| crystal | symmetry | case | method | mean atomic volume [Å³/atom] |
|---|---|---|---|---|
| CsRbKNaS2 | Pmm2, No. 25 | - | DFT (PBEsol) | 31 |
| Ga4Te5Se | Cm, No. 8 | - | vdW-DF2 | 35 |
| Ag2GeTe2Se | Cmc2_1, No. 36 | - | DFT-LDA | 28 |
| TaNb5S6 | P-31m | +2% biaxial strain in the (0001) plane | r2SCAN meta-GGA | 16 |